According to r2SCAN+U, with faces that a learned potential relaxed and DFT didn't, Hf<sub>2</sub>Ba<sub>3</sub>O<sub>7</sub> [I4/mmm] has a nanoparticle formation energy ΔE<sub>f</sub> at a size of 5 nm, using slab models relaxed only with a machine-learned interatomic potential of -3.464 eV atom⁻¹.
At the r2SCAN, with faces that a learned potential relaxed and DFT didn't level, MnNb2O6 [Pbcn] shows a nanoparticle formation energy ΔE<sub>f</sub> at a size of 5 nm, using slab models relaxed only with a machine-learned interatomic potential of -2.647 eV atom⁻¹.
According to r2SCAN, with faces that a learned potential relaxed and DFT didn't, ZnTb<sub>4</sub>Se<sub>3</sub> [I4/mmm] (face: (0 0 1)) has a nanoparticle formation energy ΔE<sub>f</sub> at a size of 5 nm, using slab models relaxed only with a machine-learned interatomic potential of -1.467 eV atom⁻¹.
According to r2SCAN+rVV10, with faces that a learned potential relaxed and DFT didn't, CuGe<sub>2</sub>As<sub>3</sub> [Cc] has a nanoparticle formation energy ΔE<sub>f</sub> at a size of 5 nm, using slab models relaxed only with a machine-learned interatomic potential of 0.089 eV atom⁻¹.
According to r2SCAN+rVV10, with faces that a learned potential relaxed and DFT didn't, HgMgSi<sub>2</sub>P<sub>4</sub> [I-4] has a nanoparticle formation energy ΔE<sub>f</sub> at a size of 5 nm, using slab models relaxed only with a machine-learned interatomic potential of -0.153 eV atom⁻¹.
At the r2SCAN, with faces that a learned potential relaxed and DFT didn't level, InEu<sub>3</sub>O [Pm-3m] shows a nanoparticle formation energy ΔE<sub>f</sub> at a size of 5 nm, using slab models relaxed only with a machine-learned interatomic potential of -1.370 eV atom⁻¹.
At the r2SCAN+rVV10, with faces that a learned potential relaxed and DFT didn't level, orthorhombic Bi<sub>2</sub>Se<sub>3</sub> [Pnma] shows a nanoparticle formation energy ΔE<sub>f</sub> at a size of 5 nm, using slab models relaxed only with a machine-learned interatomic potential of -0.341 eV atom⁻¹.
According to r2SCAN, with faces that a learned potential relaxed and DFT didn't, BaB<sub>2</sub>O<sub>4</sub> [Pbcn] has a nanoparticle formation energy ΔE<sub>f</sub> at a size of 5 nm, using slab models relaxed only with a machine-learned interatomic potential of -2.813 eV atom⁻¹.
According to r2SCAN+rVV10, with faces that a learned potential relaxed and DFT didn't, Na6Fe(SO4)4 [P21/c] has a nanoparticle formation energy ΔE<sub>f</sub> at a size of 5 nm, using slab models relaxed only with a machine-learned interatomic potential of -1.857 eV atom⁻¹.
At the r2SCAN, with faces that a learned potential relaxed and DFT didn't level, VBa<sub>2</sub>S<sub>4</sub> [P2<sub>1</sub>/m] shows a nanoparticle formation energy ΔE<sub>f</sub> at a size of 5 nm, using slab models relaxed only with a machine-learned interatomic potential of -1.789 eV atom⁻¹.
According to r2SCAN, with faces that a learned potential relaxed and DFT didn't, monoclinic HfO<sub>2</sub> [P2<sub>1</sub>/c] has a nanoparticle formation energy ΔE<sub>f</sub> at a size of 5 nm, using slab models relaxed only with a machine-learned interatomic potential of -3.650 eV atom⁻¹.
According to r2SCAN+rVV10, with faces that a learned potential relaxed and DFT didn't, Cu<sub>4</sub>TeS<sub>3</sub> [Pmn2<sub>1</sub>] has a nanoparticle formation energy ΔE<sub>f</sub> at a size of 5 nm, using slab models relaxed only with a machine-learned interatomic potential of -0.137 eV atom⁻¹.